- methyl-functionalized amorphous SiO2 (model of SiOCH) with 2.8 Si-CH3/nm² and 1.4 OH/nm², reaction OH* + BuNH2 → C4H10N* + H2O (BuNH2 = butylamine), 1.45 nm² cell, gas at 10 Pa: transition-state theory on optB88-vdW//r2SCAN+rVV10 (remark: r2SCAN+rVV10 missed its lab check on sticking probabilities; one patch of a glass that a learned potential made; the slab may have a lower form) Arrhenius activation energy Ea with the adsorbed state as initial state, T = 250 °C 1.48 eV, base-10 logarithm of the unimolecular rate constant from the adsorbed state in s⁻¹ at 250 °C -1.8, log10 of the backward rate constant (s⁻¹) at 250 °C 4.3, log10 of the reaction probability per impingement at T = 250 °C -8.7